Simulation summary

Ba₂Se₃ (space group I4₁md, No. 109) by LDA => calculated band gap 0.5 eV
Zr₃CuZn₂ (space group P4/mmm, No. 123) by AM05 => density of states within about 0.2 eV of the Fermi level 0.840 states/eV per atom
LuAlO₃ (space group Imma, No. 74) by PET-OMAD-S (machine-learned potential) => lowest optical phonon at the zone centre (negative if imaginary) 96.97 cm⁻¹
HgPb₂I₄ (space group C2/m, No. 12) by vdW-DF3-opt2 => volume 47 Å³ per atom
Fe₈B₃C (space group P422, No. 89) by r2SCAN (remark: doubtful) => energy of formation -0.1 eV per atom
CaHgCl₂ (space group R-3m, No. 166), +2.25% shear deformation between [0001] and [11-20] by HSE06 => calculated band gap 3.6 eV
CuScTe2 (space group I-42d) by LDA (remark: doubtful: it includes the strain energy of another functional's geometry) => energy of formation -0.5 eV per atom
ordered Hf₀.₅Zr₀.₅TiSi (space group Cm, No. 8) by r²SCAN+SOC => volume 17 Å³ per atom
ordered Cd₁.₅Zn₀.₅In (space group P4/mmm, No. 123) by PBEsol => lowest optical phonon at the zone centre (negative if imaginary) 10.49 cm⁻¹
Ti3HfC3N (space group Amm2) by OFR2 (remark: doubtful: it includes the strain energy of another functional's geometry) => energy of formation -1.3 eV per atom
Hf3Pt3Ge2C (space group I-4m2) by PBEsol => volume 18 Å³ per atom
V4CN3 (space group Cmm2) by rev-vdW-DF2 (remark: doubtful: it includes the strain energy of another functional's geometry) => energy of formation -1.1 eV per atom